According to DD-r2SCAN, an oxygen interstitial paired with an oxygen interstitial in 4H-SiC [#186] (most stable configuration of each charge state) (remark: not checked against measurements) has a lowest of the three principal elastic dipole components, charge -2, Fermi level pinned to the VBM (positive = lattice dilation) of 16.1 eV, a P2 (principal elastic dipole components ordered P1 ≤ P2 ≤ P3, positive = expansive), q = -2, EF = E_VBM of 18.0 eV and a largest principal value of the elastic dipole tensor in charge state -2 with the Fermi level at the VBM (positive for lattice expansion) of 42.4 eV.
At the DD-r2SCAN level, carbon replacing oxygen paired with nitrogen replacing oxygen in m-HfO2 (most stable configuration of each charge state) (remark: not checked against measurements) shows a lowest of the three principal elastic dipole components, charge +1, Fermi level pinned to the VBM (positive = lattice dilation) of -5.4 eV, a P2 (principal elastic dipole components ordered P1 ≤ P2 ≤ P3, positive = expansive), q = +1, EF = E_VBM of 1.9 eV and a largest principal value of the elastic dipole tensor in charge state +1 with the Fermi level at the VBM (positive for lattice expansion) of 4.5 eV.